Computed values

When Ca2Pd2Sn3Ge [Cm, No. 8] is calculated with LDA (remark: doubtful: it includes the strain energy of another functional's geometry), the E_f is -0.72 eV atom⁻¹.
When TiIr2 [Cmcm, No. 63] is calculated with r²SCAN, the E_f is -0.63 eV atom⁻¹.
When V3SeS [Cmcm, No. 63] is calculated with rev-vdW-DF2, the E_f is -0.69 eV atom⁻¹.
We ran PET-OMat-S (machine-learned potential) on Au4Ni3 [Cm] and found that its E_f is 0.09 eV atom⁻¹.
When SrPtSbAs [Cm, No. 8] is calculated with r2SCAN-L (remark: doubtful: it includes the strain energy of another functional's geometry), the E_f is -0.77 eV atom⁻¹.
When Ir4MgZnAl2 [I4/mmm, No. 139] is calculated with HSE06 (remark: doubtful: it includes the strain energy of another functional's geometry), the E_f is -0.82 eV atom⁻¹.
When In2Ga2AlSb5 [C2, No. 5] is calculated with PET-OMat-S+D3(BJ) (machine-learned potential), the E_f is -0.05 eV atom⁻¹.
We ran mBEEF on HfMoSn2Se8 [C2/m, No. 12] (remark: doubtful: it includes the strain energy of another functional's geometry) and found that its E_f is -0.52 eV atom⁻¹.
We ran LDA on Ga3Al3N5Sb [Pmm2] (remark: doubtful: it includes the strain energy of another functional's geometry) and found that its E_f is -1.04 eV atom⁻¹.
We ran r²SCAN on Mn2B3 [P6_3/mmc, No. 194] and found that its E_f is -0.11 eV atom⁻¹.
We ran HSE06 on ZrSnSe2Te2 [P2/m] (remark: doubtful: it includes the strain energy of another functional's geometry) and found that its E_f is -0.74 eV atom⁻¹.
When KLaZr2O6 [Amm2, No. 38] is calculated with LDA (remark: doubtful: it includes the strain energy of another functional's geometry), the E_f is -3.57 eV atom⁻¹.
We ran OFR2 on SrNi2Ga2 [Fddd, No. 70] (remark: doubtful: it includes the strain energy of another functional's geometry) and found that its E_f is -0.42 eV atom⁻¹.
When Mn2Ga3 [P4/m, No. 83] (FM) is calculated with AM05 (remark: doubtful: it includes the strain energy of another functional's geometry), the E_f is -0.12 eV atom⁻¹.
We ran PET-MAD-S 1.6 (machine-learned potential) on Sr4In2Zn6Sn3Ge5 [Fmm2, No. 42] and found that its E_f is -0.38 eV atom⁻¹.
We ran r2SCAN+rVV10 on Ca4N2BrI [R-3m, No. 166] and found that its E_f is -1.64 eV atom⁻¹.